Calculated properties

Compound, Space group, Method, Fully spin-polarised energy range at the top of the valence band [eV], Fully spin-polarised energy range at the bottom of the conduction band [eV]
triclinic C40H28N2NiO6, No. 2, r2SCAN+rVV10, 0.15, 0.00